Calculated properties

Within HSE06 on r2SCAN geometries, an O atom (bonded to 4 In; 2.98 Å from the defect) at an O vacancy (charge +2; the missing O was bonded to 4 In; nearest metals In at 2.3 Å, In at 2.5 Å, In at 2.5 Å, In at 2.7 Å and In at 3.7 Å) in In$_2$O$_3$ in the amorphous phase (remark: such values missed their lab check; a learned potential made the glass) is found to have a C_Q(¹⁷O) of 1.99 MHz. Within r2SCAN on HSE06 geometries, the germanium–magnesium complex (Ge$_{Si}$–Mg$_{Si}$) in beta-silicon nitride (charge -1, spin 1/2, about Cs symmetry, nucleus: Si with 4 N at 1.72 to 1.74 Å, 3.41 Å from the atom with the most spin, mean of 2 alike) (remark: the isotropic part lacks core polarization) is found to have an isotropic hyperfine interaction with the ²⁹Si nucleus of 4.23 MHz and a b(²⁹Si) (A∥ = a + 2b) of -0.43 MHz. Within CCSD(T)//ωB97X-D3(BJ), the bimolecular gas-phase insertion step SiF$_2$ + BBr$_3$ → BBr$_2$SiBrF$_2$ is found to have a ΔH$_{rxn}$ at 298 K of -149.0 kJ/mol. the transition state of the gas-phase ligand metathesis of ScCl$_3$ with SiF$_4$ yielding ScCl$_2$F and SiClF$_3$ (on the singlet potential energy surface) was studied in ωB97X-D3(BJ), where its bond-forming Si···Cl distance equals 2.34 Å and its Mayer bond order of the forming Si-Cl bond equals 0.66. the Al(CH$_3$CH(CH$_2$)CH$_3$)2Cl adsorbate on the Al-terminated ZrAl$_3$(110) surface (D0₂₃ structure) was studied in r2SCAN+rVV10//rev-vdW-DF2 (remark: the same calculation in rev-vdW-DF2 missed its lab check; some starts fell apart, so it may be short-lived), where its E$_{ads}$ (negative if bound) equals -1.77 eV and its formation energy w.r.t. Al(s) + CH$_4$(g) + HCl(g) + H$_2$(g) equals 2.85 eV. An O atom (bonded to 1 Ga and 2 Zn; 3.34 Å from the defect) at an O vacancy (charge 0; the missing O was bonded to 1 Ga and 3 Zn; nearest metals Zn at 1.4 Å, Ga at 1.7 Å, Zn at 2.5 Å, Zn at 2.7 Å and Zn at 2.8 Å) in a-GaZnO (Ga:Zn = 1:2) was studied in DFT-r2SCAN (remark: not checked against measurements; a learned potential made the glass; with the core hole its sign may differ), where its ΔE$_B$(O 1s, initial state) with respect to the pristine-film O average equals -0.44 eV and its ΔE$_B$(O 1s, initial state) with respect to the same site in the defect-free cell equals -0.30 eV. A Ga atom (bonded to 3 N at 1.91 to 1.93 Å and 1 Cl at 2.46 Å; bonded to the added Cl; 0.8 Å into the GaN from the interface at the Ga face (0001) of GaN) at a Ga dangling bond (backed by three N) with added Cl (charge 0; 0.1 Å into the amorphous SiO2 from the interface at the Ga face (0001) of GaN) in a stack of polar-oriented GaN with SiO$_2$ overlayers was studied in r2SCAN ΔSCF on HSE06 geometries (remark: atoms' shifts narrowly missed their lab check; one small model of the interface), where its Ga 2p core-level shift relative to the same atom in the defect-free structure equals 1.19 eV. Within rev-vdW-DF2, the reaction SiH3N(CH3)2* → N(CH3)2* + SiH3* on Si-terminated NbSi2(10-12) precovered with 6.5 Br per nm² (1.53 nm² cell) (remark: this method missed its lab check on clean surfaces' barriers; the surface itself rearranges) is found to have a reaction barrier measured from the adsorbed reactant of 1.79 eV and a TS energy vs. gas-phase reactant of 1.38 eV. The silicon–carbon complex (Si$_{C}$–C$_{i}$) in cubic diamond (carbon) (charge +1, spin 1/2, about Cs symmetry, nucleus: C with 4 C at 1.48 to 1.58 Å, 2.18 Å from the atom with the most spin, mean of 2 alike) was studied in DFT-HSE06, where its A(¹³C) principal value (smallest in magnitude) equals 24.4 MHz, its intermediate-magnitude principal value of the ¹³C hyperfine tensor equals 24.9 MHz, its largest-magnitude principal component of the carbon-13 HFC tensor equals 32.3 MHz and its core-polarization contribution to the ¹³C isotropic hyperfine coupling constant equals -1.35 MHz. Within HISS, an O vacancy with added 2 H near the interface of amorphous La2O3 on amorphous HfO2 (0.5 Å into the amorphous HfO2 from interface 1) (remark: one site in one model; a metastable level in HSE06; the glass itself may hold the carrier; the same calculation in HSE06 missed its lab check) is found to have an E(0/-1) − E$_V$, with E$_V$ of amorphous La$_2$O$_3$ of 5.04 eV and an E(-1/-2) − E$_V$, with E$_V$ of amorphous La$_2$O$_3$ of 4.69 eV. Rh on Hf's site in monoclinic HfO2 (P21/c) (charge 0, spin 1/2, about C1 symmetry, nucleus: Hf with 7 O at 2.04 to 2.22 Å, 3.17 Å from the atom with the most spin) was studied in r2SCAN on HSE06 geometries, where its local spin population from Voronoi analysis equals 0.001 electrons. Within DFT-HSE06, an O monovacancy near the interface of Al$_2$O$_3$-capped, Ga-terminated GaAs(001) (0.1 Å into the amorphous Al2O3 from interface 2, the lower cation-terminated (001) face of GaAs against Al2O3, at a site bonded to 1 Al + 2 Ga) (remark: one site in one model; shallow levels aren't counted; a lower structure may be missing) is found to have a thermodynamically stable charge state for E$_F$ at the GaAs valence band maximum of 2 e and a charge state with the lowest formation energy for E$_F$ at the CBM of GaAs of 0.00 e. Within r2SCAN with semicore states, an O atom (bonded to 1 In and 2 Ga at 1.80 to 2.18 Å) (the 2nd highest in coupling of 3 such) in a-InGaO (In:Ga = 1:5) (sample 4, generated by quenching, no defect introduced) (remark: such values missed their lab check; a learned potential made the glass; the sign means little, as η is near 1) is found to have a C_Q(¹⁷O) of 5.23 MHz. a single W atom adsorbed on Mo(211) was studied in transition-state theory on r2SCAN+rVV10 (remark: this method missed its lab check on barriers; the adatom is metastable, as it's lower once it enters or rearranges the surface; the program warned about an electronic state; the slab's magnetism may be an artefact; the prefactor is assumed, and may be tenfold off), where its surface exchange rate per path for the adatom at 25 °C equals 8.9e-10 s⁻¹, its surface exchange rate per path for the adatom at 100 °C equals 1.7e-05 s⁻¹, its surface exchange rate per path for the adatom at 250 °C equals 1.4 s⁻¹ and its surface exchange rate per path for the adatom at 400 °C equals 700 s⁻¹. Within rev-vdW-DF2//r2SCAN+rVV10, the reaction O-H* + BF3 → O-BF2* + HF (first ligand exchange) on hydroxylated α-cristobalite SiO$_2$(101) (single silanols, 4.9 OH/nm²) (cell area 1.63 nm²) (remark: r2SCAN+rVV10 missed its lab check on barriers) is found to have a barrier height ΔE‡ referenced to the adsorbed reactant state of 0.57 eV, a transition-state energy relative to the separated reactants of -0.01 eV, a back-reaction barrier from the surface-bound products of 0.52 eV and an effective barrier with desorption included (largest climb from any state to a later one along the reaction path) of 0.59 eV. Within HISS, the In_P point defect near the Al$_2$O$_3$/In-terminated InP(001) heterointerface (7.8 Å into the InP from interface 2, the lower cation-terminated (001) face of InP against Al2O3, at a site bonded to 4 In) (remark: one site in one model; includes a wider rearrangement of the stack; its depth differs with its charge; the same calculation in HSE06 missed its lab check) is found to have an effective correlation energy U (negative for negative-U behavior), charge state +3 of -0.24 eV. Within DFT-r2SCAN, the oxygen–vacancy complex (O$_{F}$–Vac$_{F}$) in calcium fluoride (Fm-3m) (charge -1, C2v symmetry, atom: the defect's O, with 4 Ca as neighbours) is found to have an on-site force constant along the stiffest axis (all other atoms fixed) of 10.8 eV/Å², a second-largest eigenvalue of the single-atom Hessian (all other atoms frozen) of 9.85 eV/Å² and a smallest eigenvalue of the on-site force-constant matrix with all other atoms held fixed of 8.81 eV/Å². Within DFT-r2SCAN, interstitial Li at the Ga core of the 30° Shockley partial in GaAs (F-43m) (Burgers vector 1/6⟨112⟩, line along ⟨110⟩, glide plane (111), core structure: glide set, with its core atoms paired along the line, one defect per 16.0 Å of line) (remark: this method missed its lab check in Si; includes the potential of a charged line, which depends on the cell) is found to have a defect–dislocation interaction energy at defect charge q = +1, with attraction counted as positive of 0.71 eV. Within PBEsol on rescaled r2SCAN geometries, Cl migration by the interstitial mechanism in TiAlN2 (I41/amd) (at rest Cl takes a site of N and pushes that atom out) (remark: not checked against measurements; the small cell strains the interstitial, raising its energy; the small cell strains the saddle, raising its energy; a lower path may have been missed) is found to have a migration energy for three-dimensional diffusion excluding zero-point energy of 3.98 eV and a migration energy E$_m$ for three-dimensional diffusion including r2SCAN ZPE of 3.98 eV. Within DD-PBE0 + transition-state theory with r2SCAN prefactors, fluorine incorporated in place of oxygen in an amorphous oxide of In, Ga and Zn in the atomic ratio 1:4:1 (site-averaged) (remark: a learned potential made the glass; not checked against measurements; a lower hop is often missed; one hop doesn't show how mobile it is) is found to have a log10 Γ for the lowest-barrier hop of F to another site, Γ in s⁻¹, q = +1, 100 °C of -9.0, a log10 Γ for the lowest-barrier hop of F to another site, Γ in s⁻¹, q = +1, 250 °C of -2.7 and a log10 Γ for the lowest-barrier hop of F to another site, Γ in s⁻¹, q = +1, 400 °C of 0.7. Within ωB97M-V//ωB97X-D3(BJ), the gas-phase reaction Sc(N(CH$_3$)$_2$)3 + N$_2$H$_4$ → Sc(N(CH$_3$)$_2$)2(NH$_2$NH) + HN(CH$_3$)$_2$ is found to have an Eckart transmission coefficient for the highest-energy transition state at 100 °C of 1, an Eckart transmission coefficient for the highest-energy transition state at 200 °C of 1, an Eckart transmission coefficient for the highest-energy transition state at 300 °C of 1 and an Eckart transmission coefficient for the highest-energy transition state at 400 °C of 1. He bound to the Ti vacancy in titanium monosilicide (Pnma) (He with 7 Si and 6 Ti neighbors) was studied in r2SCAN+rVV10 on rescaled r2SCAN geometries (remark: not checked against measurements), where its interstitial He–vacancy binding energy without zero-point correction (positive = attractive) equals 2.86 eV and its He–vacancy binding energy (relative to interstitial He, positive for attraction, with r2SCAN ZPE correction) equals 2.85 eV. Within r2SCAN+rVV10//rev-vdW-DF2, SiH$_2$I$_2$(ads) → SiHI$_2$(ads) + H(ads) on Si-terminated RhSi(011), MnP structure with axes b < a < c, at an I precoverage of 8.2 nm⁻² (supercell area of 1.58 nm²) (remark: not checked against measurements; the layer rearranges into a higher form than its reference, and a lower one may exist) is found to have an energy change of the surface reaction, each species adsorbed on its own of 1.41 eV. Within PBEsol ΔSCF on r2SCAN+rVV10 geometries, a Ga atom (in C4H10Ga; bonded to 2 C, and to 2 O of the surface) of reacted GaEt3 (split into C4H10Ga (on O) and C2H5CuO (with CuO from the slab, with no bond to the surface)) on bare Cu2O(111) (coverage 0.81 per nm²) (remark: not checked against measurements; another termination may be more stable; the surface is metastable, as it has a lower form; includes a rearrangement of the slab; other products may be lower) is found to have a core-electron binding-energy shift, Ga 2p3/2, relative to Ga bonded to 3 C in GaEt3 gas of -0.90 eV. Within r2SCAN molecular dynamics, the recoil ejection of Br from the surface of rearranged form of amorphous InGaZnO4 with OH, then modified (OH replaced by Br: 0.9 per nm²) (kick along the outward normal to the Br atom, which has 1 Br-In bond to the surface and is outermost, 1.16 nm² cell at 0 K, one trajectory after a recoil of 4.526 eV) (remark: a learned potential made the glass) is found to have a mag. moment on the Br (atomic spheres, 16.3 fs) of 0.00 μ_B, a mag. moment on the Br (atomic spheres, 32.8 fs) of 0.00 μ_B, a mag. moment on the Br (atomic spheres, 52.3 fs) of 0.00 μ_B, a mag. moment on the Br (atomic spheres, 73.3 fs) of 0.00 μ_B, a mag. moment on the Br (atomic spheres, 97.3 fs) of 0.00 μ_B and a mag. moment on the Br (atomic spheres, 122.8 fs) of 0.00 μ_B. Within RPBE at r2SCAN's lattice, the carbon–phosphorus complex (C$_{P}$–P$_{In}$) in cubic indium phosphide (F-43m) (trigonal C_3v center, charge q = -1) is found to have a d(P–C) at the defect (64-atom host supercell, 1 k-point) of 1.768 Å. An ordered monolayer of the amine C4H11N (R-NH2 → RNH2*, R = butyl) on bare WC(0001), ending in W (2-molecule cell, 5.47 molecules/nm²) was studied in r2SCAN+rVV10 on rev-vdW-DF2 geometries (remark: this kind of calculation missed its lab check; such changes were mostly too negative), where its work function shift ΔΦ on coating equals -3.23 eV. The magnesium–scandium complex (Mg$_{Si}$–Sc$_{Si}$) in 4H-silicon carbide (4H polytype, charge -1, spin 1, on the hexagonal site of Si and the quasi-cubic site of Si, about C1 symmetry, nucleus: Si with 4 C at 1.80 to 1.89 Å, 1.8 Å from the atom with the most spin) was studied in DFT-HSE06 (remark: the ground state is unsure; the isotropic part lacks core polarization), where its smallest-magnitude principal value of the ²⁹Si hyperfine tensor equals 14.4 MHz, its ²⁹Si hyperfine parameter A$_2$ (principal values ordered by magnitude) equals 14.6 MHz and its largest-magnitude principal value of the ²⁹Si hyperfine tensor equals 15.2 MHz. an unsupported (100) slab of rutile SnO$_2$ (space group P42/mnm) containing 6 cation layers (2×1 lateral supercell (A = 30 Å²), top and bottom surfaces each carrying 2 NH$_3$) was studied in r2SCAN on r2SCAN+rVV10 geometries (remark: not checked against measurements; sensitive to the arrangement of H), where its size of the vacuum-level shift from one face to the other equals 0.02 eV. Within RPBE on r2SCAN geometries, zinc diffusion by exchange with a vacancy in niobium carbide (Fm-3m) (Nb-site substitutional–vacancy pair, vacancy also on the Nb site) (remark: not checked against measurements; the ideal crystal is unstable in this method) is found to have a solute–vacancy binding energy (positive = attractive) of -0.07 eV. Within r2SCAN+rVV10, the reaction Si-O + HBr → Si-Br + H-O of one molecule with one Si-O bond in MgSiO$_3$ glass (at one 1.64 Å bond picked for a low transition state, with the attacked Si bonded to 4 O, and the leaving O to 1 Si and 2 Mg at angles of 116° and 134° to the bond, with the molecule beside it, before it reacts) (remark: a learned potential made the glass; other bonds change too) is found to have a q$_{Bader}$(attacked Si) of 3.23 e, a partial charge (Bader) on the leaving O of -1.64 e, a Bader charge on the Br atom of the molecule of -0.21 e and an atoms-in-molecules (AIM) net charge of the transferred hydrogen of 0.19 e. The fluorine–titanium complex (F$_{O}$–Ti$_{Hf}$) in HZO (Pc) (polar orthorhombic phase, Hf and Zr in alternate (001) planes, charge 0, spin 1/2, on the O site with 2 Hf and 1 Zr at a mean 2.11 Å, about C1 symmetry, nucleus: O with 1 Hf at 2.02 Å, 1 Zr at 2.11 Å and 1 Ti at 2.12 Å, 2.12 Å from the atom with the most spin) was studied in DFT-HSE06, where its ¹⁷O principal hyperfine coupling constant (smallest in magnitude) equals -1.60 MHz, its intermediate-magnitude principal value of the ¹⁷O hyperfine tensor equals 4.24 MHz, its ¹⁷O principal hyperfine coupling constant (largest in magnitude) equals 4.80 MHz and its core-polarization contribution to the ¹⁷O isotropic hyperfine coupling constant equals 0.58 MHz.